crystal	symmetry	system	theory	remark	result
LiZn2Ta2F15	P3c1	-	DFT-r2SCAN	-	volumetric mass density 5.11 g/cm³; energy relative to competing phases 38 meV per atom; cohesive energy 4.87 eV/atom
Ba3SnSeS3	R3m, No. 160	-	DFT-r2SCAN	-	G 17 GPa; Young modulus 43 GPa
Rb2FeO4	Pnma, No. 62	-	r²SCAN+U	-	B0 29 GPa
CuBi2Sb2	R-3m, No. 166	-	r²SCAN+D4	-	magnetic moment 0.00 μB per atom
MgSc6C2O6	Cmcm, No. 63	-	DFT-r2SCAN	-	volumetric mass density 3.96 g/cm³; energy relative to competing phases 95 meV per atom; cohesive energy 6.61 eV/atom
double perovskite Sr2AlTaO6	-	-	DFT-r2SCAN	-	G 119 GPa; Young modulus 296 GPa
Li3MgBeAl7Sb4Te8	P1, No. 1	-	r²SCAN+rVV10	-	ΔEf -0.59 eV/atom
CuTi11O24	C222, No. 21	-	r²SCAN+U	the magnetic order is undecided	magnetic moment 0.03 μB per atom
Cu3Al2	Cmcm	(001) surface, slab: large	RPBE	-	E_ads(Cl) from RPBE -0.67 eV
LaIrIn	P63/mmc, No. 194	-	DFT-r2SCAN	-	calculated VBM–CBM gap 0.00 eV
BaNd2Ir2H12Te(10-12) slab	P-3m1, No. 164	-	DFT-r2SCAN	4f levels left out	ionization potential 5.33 eV
W2CoIn(0 1 0) slab	Cmcm, No. 63	-	DFT-r2SCAN	-	WF 4.17 eV
AuVO3(1 0 1) slab	Pnna, No. 52	on: cation	r²SCAN+U	-	adsorption energy E_ads of NH3 on a surface metal or metalloid cation -1.50 eV
KLiCuTaS4	Ama2, No. 40	-	DFT-r2SCAN	-	ΔEf -1.20 eV/atom
GaSb2	R3m, No. 160	-	r²SCAN+rVV10	-	B0 51 GPa
KNaSn2O3	P213, No. 198	-	r²SCAN+rVV10	-	G 24 GPa; Young modulus 57 GPa
Zr4C2O	C2/m, No. 12	-	DFT-r2SCAN	-	cell volume per atom 14.5 Å³/atom
GaSi6P	R3m, No. 160	-	the study of doping limits (r²SCAN, against HSE06's band edges)	-	lowest Fermi level attainable by p-type doping, referenced to the VBM 0.18 eV; EC − EF at the n-type doping limit -0.21 eV
Pd5Au4Sn	Cmmm, No. 65	pair: Au Pd	PET-MAD, in a cluster expansion on structures that the potential relaxed and DFT didn't	-	disordering temperature T_dis (MLIP-CE) 1290 K; antisite fraction at 1000 K from an MLIP-based cluster expansion 17.5 %; ordering energy from an MLIP-based cluster expansion 84 meV per atom
ScTi8O6	P2/c	-	DFT-r2SCAN	-	G 115 GPa; Young modulus 284 GPa
Mg4In4SiTe12	I-4, No. 82	-	DFT-HSE06	-	calculated VBM–CBM gap 1.62 eV
Ir4Zn4B	I4/mmm, No. 139	no spin	DFT-r2SCAN	-	ΔEf -0.18 eV/atom
TaW2Mo	Fm-3m	(331) surface	DFT-r2SCAN	-	E_surf 3.50 J/m^2
ScRhO3	Ibca, No. 73	-	DFT-r2SCAN	-	volumetric mass density 5.71 g/cm³; cohesive energy 5.83 eV/atom